Simulation summary

The (11-20) surface of AlBNSb [P3m1, no. 156] (slab thickness = 6.8 Å) was studied in vdW-DF-cx (remark: doubtful: it includes the strain energy of another functional's geometry), where its surface energy per unit area equals 0.5 J/m2.
Within DFT-PBE, the (110) surface of Cr3Si [Fm-3m, no. 225] (slab thickness = 6.0 Å) (remark: doubtful) is found to have a magnetic moment per atom of 0.5 μ_B/atom.
Within revPBE, substitutional gallium on the tin site (Ga_Sn) in CaSnF6 [R-3, no. 148] (1/4 substitution) is found to have a calculated max. energy gap near E_F of 5.111 eV and a calculated energy separation between the highest filled and lowest empty states of 0.000 eV.
The (10-10) surface of Ga3AlIn2N6 [P31m, no. 157] (slab thickness = 9.9 Å) was studied in PET-MAD-S 1.6 (machine-learned potential), where its surface energy per unit area equals 1.6 J/m2.
The (11-20) surface of AlBNP [P3m1, no. 156] (slab thickness = 6.3 Å) was studied in DFT-PBE, where its surface energy per unit area equals 1.2 J/m2.
Within WC, rock-salt BaTe [Fm-3m, no. 225] is found to have a reciprocal of the direction-averaged inverse hole effective mass of 0.364 m_e.
Within DFT (r2SCAN), substitutional carbon on the nitrogen site (C_N) (next to 3 Ta and 3 Ti) in TiTaNb2N4 [P3m1, no. 156] (25% C doping, +1.5% biaxial strain in the (0001) plane) is found to have a density of states within about 0.4 eV of the Fermi energy of 0.307 states/eV per atom.
Within MACE-MPA-0+D3(BJ) (machine-learned potential), a neutral vacant niobium site (Va_Nb) (site 1 of 2) in K3TaNb2O9 [P4mm, no. 99] (30-site supercell, all Δμ = 0 relative to the elemental phases) is found to have an E_form of 15.8 eV.
CaMgSe2 [P4/mmm] was studied in DFT-PBEsol, where its average volume per atom equals 23 Å³ per atom.
A sheet of In2TeSe [Pmn21] (1 layer) was studied in r2SCAN+D3(BJ), where its ionisation energy equals 5.9 eV.
Within DFT-PBE, the (001) surface of perovskite CdSnO3 (slab thickness = 5.6 Å) is found to have a mean nearest-neighbour distance of 2.075 Å, a height difference between the highest and lowest nuclei in the film of 4.609 Å and a minimum interatomic distance of 1.984 Å.
Within DFT (LDA), a free-standing 2D crystal of HfPtSe2Te2 is found to have a density of states within about 0.4 eV of the Fermi energy of 0.256 states/eV per atom.
The (10-10) surface of L11 NiCu (slab thickness = 5.7 Å) was studied in DFT (LDA), where its vacuum work function equals 5.2 eV.
cubic CsPbBr3 was studied in DFT-PBEsol, where its formation energy equals -1.4 eV atom⁻¹.
Substitutional aluminum on the germanium site (Al_Ge) (site 1 of 2) in GeSi2N4 [Pm, no. 6] (1/4 substitution) was studied in DFT-PBEsol (remark: doubtful), where its net spin magnetic moment per cell equals 0.149 μ_B and its largest local magnetic moment (spin contribution) equals 0.070 μ_B.
H substituting for C in Si4GeC3 [P-43m] (1 in 12) was studied in PET-OMat-S (machine-learned potential), where its substitution energy equals -0.9 eV.